First-principles data

Task: estimate the r2SCAN + SOC + Boltzmann transport with a constant relaxation time result for Ir2Si in Pnma, no. 62 (r2SCAN structure, axes b < a < c) (remark: the same calculation in r2SCAN missed its lab check on Hall coefficients for a constant mean free path; a component's sign depends on the scattering that is assumed).
Answer: ordinary low-field Hall coefficient RH for B ∥ a at 295 K (negative for electrons) 5.49 ×10⁻¹⁰ m³/C, ordinary RH (B ∥ b, B → 0, 295 K) 0.318 ×10⁻¹⁰ m³/C, weak-field ordinary Hall constant at 295 K for a c-axis field (positive if hole-like) 0.887 ×10⁻¹⁰ m³/C and orientationally averaged weak-field ordinary Hall coefficient at 295 K 2.23 ×10⁻¹⁰ m³/C

Task: estimate the PBEsol + Boltzmann transport with a constant mean free path result for SnTaS2 in P63/mmc, no. 194 (r2SCAN structure) (remark: the same calculation in r2SCAN missed its lab check; may not be converged; so anisotropic that a polycrystal's value can lie far from the mean).
Answer: ordinary low-field Hall coefficient RH for B ∥ a at 295 K (negative for electrons) 8.79 ×10⁻¹⁰ m³/C, weak-field ordinary Hall constant at 295 K for a c-axis field (positive if hole-like) 4.45 ×10⁻¹⁰ m³/C and orientationally averaged weak-field ordinary Hall coefficient at 295 K 7.34 ×10⁻¹⁰ m³/C